Simulation summary

We ran PBE0 on P_Se in MgZn2SSe2 (I-4m2, No. 119) (sublattice concentration 1/10) and found that its calculated E_LUMO − E_HOMO is 1.975 eV, its net magnetic moment of the simulation cell (spin only) is 1 μ_B and its largest atomic spin magnetic moment is 0.423 μ_B.